* RbDyS2 (R-3m), (0001) surface: r2SCAN+rVV10 surface energy σ 0.65 J m-2
* Cu2Sc2O5 (Pna21, orthorhombic), (0 0 1) surface: DFT-r2SCAN surface energy σ 1.27 J m-2
* Al2TeO6 (Pnma, orthorhombic), (1 0 1) surface, a different cut: DFT-r2SCAN surface energy σ 1.28 J m-2
* ordered CdTe0.75S0.25 (I-42m, tetragonal), (1 1 0) surface: r2SCAN+rVV10 surface energy σ 0.40 J m-2
* RaIrGa4 (Pmma, orthorhombic), (1 0 2) surface: DFT-PBEsol surface energy σ 0.84 J m-2
* Ag4TiGe3Te8 (R-3m, rhombohedral), (01-12) surface: DFT-r2SCAN surface energy σ 0.23 J m-2
* BaTiW29Al4Ge2B32 (Cmmm, orthorhombic), (0 0 1) surface: DFT-r2SCAN surface energy σ 0.86 J m-2
* K2NiF4-type calcium orthogermanate (I4/mmm, tetragonal), (1 1 0) surface: r2SCAN+rVV10 surface energy σ 1.29 J m-2
* Zr3ReN6 (Cmc21, orthorhombic), (1 1 0) surface: DFT-r2SCAN surface energy σ 0.81 J m-2
* tetragonal dysprosium niobate, (1 1 2) surface: DFT-r2SCAN surface energy σ 1.21 J m-2
* Ca9Si4O16(O2) (P21/c, monoclinic), (1 0 1) surface: DFT-r2SCAN (remark: perhaps lowered by a distortion) surface energy σ 1.36 J m-2
* ordered Hf1.5Zr0.5O3 (Cmm2, orthorhombic), (0 0 1) surface: DFT-r2SCAN surface energy σ 1.53 J m-2
* Sc2TiWN5H (P1, triclinic), (1 2 0) surface: DFT-r2SCAN surface energy σ 1.29 J m-2
* CuHg8Cd7O16 (C2/m), (110) surface: DFT-r2SCAN surface energy σ 0.89 J m-2
* LiCuO2 (I41/amd), (001) surface: r2SCAN+U+rVV10 surface energy σ 0.43 J m-2
* FeNiGa6 (Pmn21), (100) surface: r2SCAN+rVV10 surface energy σ 1.30 J m-2